First-principles data

compound, space group, case, theory, remark, result
Si self-diffusion along the Σ5 (310)[001] symmetric tilt grain boundary in diamond-cubic Si, -, charge 0, DD-PBE0, not checked against measurements; a lower path may exist, "v_Si migration energy, [13̄0] direction 1.57 eV; activation energy for Si self-interstitial migration along [001] 0.62 eV; activation energy for Si self-interstitial migration along [13̄0] 0.42 eV"
N2O adsorbed on bare Ru(0001), -, "coverage 0.99 per nm², intact", vdW-DF2, "at best metastable, as a reacted form is lower in r2SCAN+rVV10", d_min(N_ads-Ru_surf) 2.05 Å
monoclinic gallia, -, "silver at the gallium position, Ga site in a shell of 6 O, mean radius 2.00 Å, charge states -1 and -2 with net moments of 1 μB and 0 μB respectively", HSE06, "such barriers missed their lab check, and real ones can be far lower", "classical barrier to electron trapping by the defect in charge state -1, from configuration-coordinate curves 0.05 eV; Marcus electron-capture barrier, q = -1 0.05 eV"
gaseous SnF3, -, name: tin trifluoride, ωB97X-D3(BJ), -, tin–fluorine distance (centre to ligand) 1.909 Å; F–Sn–F angle 106 °
titanium mononitride, "Fm3̄m, #225", "freestanding nanowire (growth direction [100], diameter 0.59 nm), 12 atoms per unit cell, composition Ti₆N₆", PBEsol on rescaled r²SCAN geometries, not checked against measurements, E − E_bulk per atom at 0 K 0.820 eV per atom; excess energy normalized by the nominal surface area at 0 K 2.05 J/m²
amorphous InGaZnO4 (cooled at 3 K/ps), -, "O atom (bonded to 3 In and 1 Zn; 3.05 Å from the defect) at an O vacancy holding one H (charge -1; as H on metal; the missing O was bonded to 2 In and 1 Zn; nearest metals In at 1.8 Å, In at 1.8 Å, Zn at 2.0 Å, Ga at 3.0 Å and Ga at 3.4 Å)", r2SCAN, "such values missed their lab check; a learned potential made the glass; metals trap two of the electrons, and in HSE06 such forms are almost never as stable as charge +1", electric quadrupole coupling constant C_Q of the O-17 nucleus -2.16 MHz; EFG asymmetry parameter η 0.28
clean Mo(110), -, "Mo(CO)6 adsorbed on a full inhibitor layer of benzenethiol (bound by PhSH → C6H5* + S* + ½ H2; 2.0 per nm²), supercell area of 1.54 nm²", transition-state theory on rev-vdW-DF2//r²SCAN+rVV10, not checked against measurements; with estimated vibrations, common logarithm of k_des in s⁻¹ for the molecularly adsorbed species leaving intact at 150 °C 12.9
gas-phase reaction Al(NEtMe)3 → Al(NHMe)(NEtMe)2 + C2H4, -, -, transition-state theory on PBE0-D3(BJ), not checked against measurements, lg(k∞/s⁻¹) at T = 200 °C -17.4; lg(k∞/s⁻¹) at T = 300 °C -12.0; lg(k∞/s⁻¹) at T = 400 °C -8.2
gas-phase dissociative ionization e⁻ + NbEtCl4 → NbEtCl3⁺ + Cl + 2 e⁻, -, -, PBE0-D3(BJ)//ωB97X-D3(BJ), not checked against measurements, reaction threshold energy from thermochemistry at 0 K 10.39 eV
pristine (1̄11) facet of m-HfO₂, -, "C atom (bonded to 2 H, C and S) of intact adsorbed EtSH, θ = 0.76 nm⁻²", PBEsol ΔSCF on r²SCAN+rVV10 geometries, "its lab check passed, but had no case like this; at best metastable, as a reacted form is lower", C 1s XPS binding energy referred to the vacuum level of the surface before adsorption and calibrated to a single measured peak 290.90 eV
reaction Ni(dmap)2(g) + 2 SiH3Cl(g) → NiSi2(s) + CH3N(CH3)CH2C(CH3)O(g) + CH3CHCH2(g) + CH3NCH2(g) + 2 H2(g) + 2 HCl(g) + H2O(g), -, dmap: 1-dimethylamino-2-propoxide, rev-vdW-DF2, "this method missed its lab check, putting depositions too far uphill", "ΔE_rxn (electronic) 1.62 eV; thermodynamic driving force as ΔG of reaction at 200 °C, each gas at 1 bar -2.60 eV; thermodynamic driving force as ΔG of reaction at 300 °C, each gas at 1 bar -3.39 eV; thermodynamic driving force as ΔG of reaction at 400 °C, each gas at 1 bar -4.19 eV"
reaction CoOCl₂(g) + e⁻ → CoCl₂(g) + O⁻(g), -, -, PBE0-D3(BJ)//ωB97X-D3(BJ), not checked against measurements, reaction threshold energy from thermochemistry at 0 K 0.30 eV
gaseous AlCl2(OEt), -, name: dichloro(ethoxo)aluminium, ωB97M-V//ωB97X-D3(BJ), -, Al-centred 3s character of the orbital holding the additional electron in the structurally relaxed anion 36 %; Al-centred 3p character of the orbital holding the additional electron in the structurally relaxed anion 35 %; Cl-centred 3p character of the orbital holding the additional electron in the structurally relaxed anion 16 %; added-electron orbital character not attributable to occupied free-atom shells (geometry-optimized anion) 7 %; root-mean-square radius of the excess electron's orbital at the optimized anion geometry 2.0 Å
amorphous indium gallium zinc oxide with an atomic ratio of In:Ga:Zn = 4:1:1, -, "O atom (neighbours In at 2.08 Å (which has 4 O), In at 2.11 Å (6 O), Zn at 2.11 Å (4 O), In at 2.25 Å (6 O); 2.93 Å from the defect) at an O vacancy holding one H (charge 0; as H on metal; the missing O was bonded to 3 In and 1 Ga; nearest metals In at 1.8 Å, In at 1.9 Å, In at 2.5 Å, In at 3.3 Å and In at 3.4 Å)", LAK on r²SCAN geometries, a learned potential made the glass; it may ionize in a larger cell; this form is never the stable one in HSE06, integrated s spin density within the atom's PAW sphere 0.008 electrons; atomic p spin population (PAW sphere) 0.084 electrons
reaction Bi(NH₂)₂(g) + e⁻ → Bi(NH₂)⁻(g) + NH₂(g), -, -, B2GP-PLYP-D3(BJ)//ωB97X-D3(BJ), not checked against measurements, reaction threshold energy from thermochemistry at 0 K 1.01 eV
free-standing (1̄01) slab of monoclinic (P21/c) Hf₀.₅Zr₀.₅O₂ with 8 cation layers, -, "alternating Hf and Zr planes, 1 H₂O adsorbed per 35 Å² cell on each surface", one-shot HSE06 on r²SCAN+rVV10 orbitals and geometries, not checked against measurements; sensitive to the arrangement of H; the k-mesh can miss a band edge, depth of the bulk conduction band minimum below the mean vacuum level of the two faces 2.25 eV
amorphous Al2O3 with 7.2 OH per nm², -, "reaction [C2H3O2]* + MoOCl4 → Cl* + [C2H3O2]MoOCl3* at a full inhibitor layer of acetic acid (bound by AcOH + OH* → C2H3O2* + H2O; 5.4 per nm²), less one molecule per cell,, 1.11 nm² cell", rev-vdW-DF2//r²SCAN+rVV10, not checked against measurements; one patch of a glass that a learned potential made; the reference layer relaxed to a lower form; the slab has a lower form, apparent activation energy relative to the separated reactants 1.26 eV; reaction barrier from the adsorbed state 1.93 eV; ΔE_rxn (separated reactants → adsorbed products) 0.18 eV
gaseous RuO3F2, -, name: difluorotrioxoruthenium, ωB97M-V//ωB97X-D3(BJ), spin-contaminated, energy of the rearranged cation relative to the cation at the neutral geometry -3.16 eV; anion relaxation energy (E_relaxed − E_neutral geometry) -0.29 eV
fcc Ir, Fm-3m, "Mg migration by the vacancy mechanism, path: the lowest for long-range travel, on Ir's site, paired with a vacancy of Ir", r2SCAN, the same calculation in PBEsol missed its lab check, "lowest principal value of the migration dipole tensor, P_saddle − ⟨P_ground⟩ with the ground state averaged over its orientations (positive when it dilates the lattice) -2.3 eV; second-largest eigenvalue of the migration dipole tensor P_sad − ⟨Pgs⟩, ground state averaged over its orientations, positive sign for dilation 6.1 eV; maximum eigenvalue of the elastic dipole difference P_saddle − ⟨Pgs⟩, with ⟨ ⟩ the average over orientations (positive = expansive) 20.5 eV"
4H-SiC, P63mc, "F on C's site next to a vacancy of Si, on the hexagonal site of C and the quasi-cubic site of Si, net spin 0 μB at charge -1 and 1 μB at charge -2, in a metastable form at charge -2", DD-r²SCAN, "a lower electronic state was found; from an extrapolated curve; such barriers missed their lab check, and real ones can be far lower", "classical barrier to electron trapping by the defect in charge state -1, from configuration-coordinate curves 0.02 eV"
solid Zr(hmds)2Cl2, -, "molecular crystal, space group P212121, 4 formula units per primitive cell, hypothetical packing copied from the Ti analogue", rev-vdW-DF2, "this method missed its lab check on differences between like compounds; the real compound may be bridged, and far less volatile; this functional's sublimation energies depend on the pseudopotentials", "static sublimation energy without vibrational contributions 119.9 kJ/mol; enthalpy of sublimation at 298 K, estimated as the static sublimation energy minus 2RT 114.9 kJ/mol; static sublimation energy without molecular relaxation 125.9 kJ/mol; energy of the gas-phase optimised molecule relative to the isolated molecule in its crystal conformation -6.0 kJ/mol"
first transition state in the aqueous oxidation of the Si-H bond of Si(OSiH3)2(SiH3)-H (a cluster model of silicon's native oxide) by peracetic acid, -, "3 further explicit waters, etchant at 1 mol/L, multistep oxidation; at this point: Si-O forms and 2 H transfers", B3LYP-D4/C-PCM, -, internuclear distance of the scissile Si–H bond to the leaving group 1.487 Å; modulus of the imaginary frequency ωi 474 1/cm; d(Si–O) of the forming bond 1.942 Å; angle θ between the incipient bond and the bond to the leaving group (LG) 78 °
adsorbed SiN on Si-terminated C54-TiSi₂(111), -, -, RPBE//rev-vdW-DF2, the same calculation in rev-vdW-DF2 missed its lab check, "ΔEf (vs. NH₃(g), SiH₄(g), H₂(g)) 0.45 eV"
reaction H₂* + Br* → HBr* + H* on Si-terminated tetragonal WSi₂(112), -, -, rev-vdW-DF2, -, "length of the breaking H-H bond at the TS 1.02 Å; H-Br bond length in the transition state (forming bond) 1.71 Å; abs(ν_imag) at the TS, rigid slab 322 1/cm; Q_ads^TS (Bader, net) -0.57 e; ZPVE correction to the forward barrier height 0.00 eV"